r2SCAN meta-GGA predicts that the Sc4Rh5In(110) surface [P4/mmm] (9.1 Å film) has a work function of 4.14 eV.

HSE12s gives the LaPtPdGa2(100) surface [P4/nmm] (6.5 Å film) an average DOS within approximately ±0.2 eV of the Fermi level of 0.443 states/eV per atom.

r2SCAN+rVV10 gives a neutral vacant Rh site (site 2 of 2) in NbMnRh6 [P4/mmm] (32-atom cell, from the pure elements) (remark: doubtful: it includes the strain energy of another functional's geometry) an energy of formation of 2.57 eV.

optPBE-vdW gives Cu substituting for Ni (site 4 of 4) in TiMoNi4Si9 [Cm] (1 in 12) an average DOS within approximately ±0.4 eV of the Fermi level of 0.441 states/eV per atom.

r2SCAN meta-GGA predicts that the (11-20) surface of In5Te2Se2S [R3m] (6.2 Å film) has an average DOS within approximately ±0.2 eV of the Fermi level of 0.259 states/eV per atom.

r2SCAN+D3(BJ)-ATM gives the MgZrRuRh(110) surface [F-43m] (8.9 Å film) an average DOS within approximately ±0.2 eV of the Fermi level of 0.690 states/eV per atom.

r2SCAN meta-GGA gives a neutral vacant O site in KLaO2 [P63/mmc] (32-atom cell, from the pure elements) an energy of formation of 6.83 eV.

DFT (PBEsol) predicts that the (110) surface of PaCl4 [I41/amd] (8.8 Å film) (remark: doubtful) has a work function of 4.97 eV.

r2SCAN meta-GGA predicts that Ta substituting for Al (6-fold site) in δ-Pd2Al3 (1 in 27) has an average DOS within approximately ±0.4 eV of the Fermi level of 0.239 states/eV per atom.

PET-MAD-S 1.6+D3(BJ) (machine-learned potential) predicts that NaBaSrO6At [F-43m] has a Debye temperature from elastic constants of 414.1 K.

DFT (PBEsol) gives neutral C at an interstitial site in BaMo6Te8 [R-3] (30-atom cell) (remark: doubtful: the average over energy may be far from the value at the Fermi level itself, and can even change the other way) an average DOS within approximately ±0.4 eV of the Fermi level of 0.303 states/eV per atom.

r2SCAN meta-GGA predicts that a neutral vacant Ta site in TaNbNi [Fmmm] (36-atom cell) has an average DOS within approximately ±0.4 eV of the Fermi level of 0.941 states/eV per atom.

DD-RSH-CAM gives Ti substituting for Cu in ilmenite-type CuVO3 [R-3] (1 in 8) a cell spin magnetic moment of 3 μB and a largest on-site spin moment of 1.467 μB.

DFT (PBEsol) predicts that Si substituting for Ga in Ga2Se5 [I4/m] (1 in 8) has a substitutional energy of 1.38 eV.

PET-MAD-S 1.6+D3(BJ) (machine-learned potential) predicts that P substituting for Sb in Ga4GeSb2Te [I-42m] (1 in 10) has a substitutional energy of -0.35 eV.

HISS+SOC gives a (11-20) thin film of MgZn2P2 (about 8 Å thick (on the ordered crystal's own axes)) a computed energy gap of 1.92 eV.

MS-B86bl predicts that Nb2Au12ZnNi [I4/mmm] (remark: doubtful: it includes the strain energy of another functional's geometry) has a ΔH_mix relative to NbAu6Ni (P4/mmm) and NbAu6Zn (P4/mmm) of -3.407 meV per atom.

PET-MAD-S 1.6+D3(BJ) (machine-learned potential) predicts that Ga2TeS [P2/m] has an average volume per atom of 25.8 Å^3/atom.

DFT-LDA predicts that the Cs2GeCl5Br(100) surface [I4mm] (11.0 Å film) has an ionization potential (IP) of 6.80 eV.

r2SCAN meta-GGA gives the Ni2AuIn2(100) surface [P4/mbm] (6.9 Å film) a surface energy per unit area of 1.44 J/m2.

DFT (PBEsol) gives the BaAl2Ge2(101) surface [I4/mmm] (4.0 Å film) a surface energy per unit area of 0.84 J/m2.

r2SCAN+D3(BJ) predicts that a neutral Pt-on-Ir antisite defect (4-fold site) in Sr2Ir3PtGa4 [P-4m2] (30-atom cell, from the pure elements) has an energy of formation of -0.64 eV.

HSE06 hybrid DFT predicts that zinc-blende BP [F-43m] has a unit-cell parameter a of 13.57 Å. In experiments on it, a = 4.54 Å (300 K).

MACE-MPA-0 (machine-learned potential) predicts that a neutral vacant Sn site (next to 3 Ge and 1 Sn) in Sn2Ge5C [Pm] (32-atom cell, from the pure elements) has an energy of formation of 0.60 eV.